Simulation summary

[r²SCAN] alpha-quartz SiO2 in No. 154, nearest-neighbor As(Si)–S(O) pair, net charge -1 e (remark: such values missed their lab check): O 1s BE shift vs. the defect-free crystal in the initial-state approximation (single atom 2.2 Å from the defect centre, 3rd highest in value of 3 environments at this distance) = -2.47 eV, O 1s BE shift vs. defect-free bulk in the initial-state approximation (single atom 2.2 Å from the defect centre, 2nd highest in value of 3 environments at this distance) = -2.29 eV, initial-state O 1s core-level binding-energy shift relative to the perfect crystal (single atom 2.2 Å from the defect center, highest value among 3 inequivalent sites at that distance) = -1.37 eV, initial-state O 1s core-level shift ΔE_B with respect to the perfect crystal for the atom at 3.4 Å from the defect centre = -0.93 eV, initial-state O 1s core-level shift ΔE_B with respect to the perfect crystal for the atom at 3.5 Å from the defect centre = -0.96 eV, initial-state O 1s core-level shift ΔE_B with respect to the perfect crystal for the atom at 3.6 Å from the defect centre = -0.80 eV